Computed values

Calculations on the N_Se-H_i complex in 2H-tungsten diselenide (2H polytype, at the measured lattice, charge 0, atom: Se with 3 W at 2.52 to 2.54 Å, 3.2 Å from the defect) with HSE06 ΔSCF on r²SCAN geometries (remark: such values missed their lab check, which had only other elements) yield a core-level Se 3d binding-energy shift (relative to the perfect crystal) of -0.04 eV.